With rev-vdW-DF2, we obtain for ordered LiTa$_{0.5}$Nb$_{0.5}$O$_3$ in R3 (at a pressure of 7.5 GPa) an orientationally averaged effective hole mass (harmonic average) of 1.676 m₀.

With LDA, we obtain for GaVO4 in Cmmm an orientationally averaged effective hole mass (harmonic average) of 1.714 m₀.